Computed values

Q: What does HSE06 give for a (0001)-oriented β-tin nitride surface (3.4 Å film)?
A: The calculated lowest direct band-gap energy E_dir is 2.465 eV.
Measurements on bulk Sn3N4 (γ, spinel, Fd-3m) find a band gap of 1.6 eV (direct, approximate).

Q: What does PBE+D3(BJ) give for a neutral Li interstitial (Liᵢ) in indium gallium aluminum phosphide In₂Ga₂AlP₅ in Cm (30-atom cell) (remark: doubtful)?
A: The total magnetic moment per cell is 0.000 μB and the maximum local spin moment is 0.000 μB.

Task: estimate the PBE result for the (100) face of sodium lead oxide Na₆PbO₅ in I4mm (3.9 Å film).
Answer: average nearest-neighbor distance ⟨d_NN⟩ 2.160 angstrom, film thickness measured between the outermost atomic centers 3.252 angstrom and minimum interatomic distance 2.078 angstrom

Task: estimate the PBE result for a (112̄0)-oriented Al₃As₂Ga₂P₃ surface in R3m (4.0 Å film).
Answer: calculated lowest direct band-gap energy E_dir 2.062 eV

Q: What does rev-vdW-DF2 give for a (110)-oriented Ge₂NbSi₂Ti surface in F222 (8.5 Å film) (remark: doubtful: it includes the strain energy of another functional's geometry)?
A: The surface energy per unit area is 2.20 J m⁻².

Q: What does PBEsol give for a substitutional Hf impurity at the Ti site (Hf_Ti) (site 1 of 2) in titanium tantalum silicide Ti₃TaSi₈ in Cm (1 in 6)?
A: The lattice parameter a is 7.068 angstrom, the lattice parameter b is 7.161 angstrom, the cell parameter along the c axis is 7.012 angstrom, the ⟨d_NN⟩ (dopant site, 10-fold coordination) is 2.720 angstrom and the ΔV_atom/V_atom is 1.612 %.

Q: What does PBEsol give for HfZrO₄ (HZO) in I4₁/a (remark: doubtful)?
A: The m_h* (harmonic average over directions) is 1.613 m0.

Q: What does vdW-DF-C09 give for FeS₂Te₂V in Cm?
A: The density of electronic states g(E) within roughly 0.2 eV on either side of the Fermi level is 0.519 states/eV per atom, the electron spin polarization in an energy window around E_F is -3.92 % and the maximum local spin moment is 1.089 μB.

Q: What does PBEsol give for HfTiO₄ (hafnium titanate) in C2/m?
A: The minimum interatomic distance is 1.883 angstrom.

Task: estimate the r2SCAN+rVV10 result for the tantalum niobium vanadium nitride TaNb₄VN₆ in Amm2.
Answer: density of electronic states g(E) within roughly 0.4 eV on either side of the Fermi level 0.204 states/eV per atom

Task: estimate the PBEsol result for the (112̄0) face of AlN (aluminum nitride) (6.2 Å film).
Answer: surface energy per unit area 2.41 J m⁻²

Q: What does PBEsol give for a (010)-oriented GeHfO₄ surface in P2₁/m (7.8 Å film)?
A: The electron affinity is 3.39 eV.

Q: What does LAK give for the (110) face of AlSb (aluminum antimonide) (10.9 Å film)?
A: The electron affinity is 3.91 eV.
Experiment gives it an electron affinity of 3.65 eV (single crystal, (110) face, photoelectric threshold minus gap).

Q: What does PBE+D3(BJ) give for a two-dimensional (2D) nanosheet of NiBr₂ (nickel bromide) in R3̄m (1 layer)?
A: The electron affinity is 5.15 eV.

Q: What does PBEsol give for Ba2SrSi6 in C2/m?
A: The minimum interatomic distance is 2.404 angstrom.

Task: estimate the revPBE result for a (010)-oriented intermetallic AuAg surface in Pmmn (12.1 Å film) (remark: doubtful: it includes the strain energy of another functional's geometry).
Answer: surface energy per unit area 0.64 J m⁻²